Compound	Space group	Case	Method	Result
RbHgScF6	P312	-	DFT-r2SCAN	lattice constant a 5.905 Å; mass per unit volume 4.273 g cm⁻³; average nearest-neighbor distance 2.148 Å
CaIrSn	P4/nmm	external pressure of 1.5 GPa	DFT-r2SCAN	lattice constant a 4.400 Å; lattice parameter c 7.025 Å; mass per unit volume 8.571 g cm⁻³; average nearest-neighbor distance 2.813 Å; distance from tin to the closest atom in its first coordination shell 2.678 Å; longest Sn–neighbour distance in the first coordination sphere 2.678 Å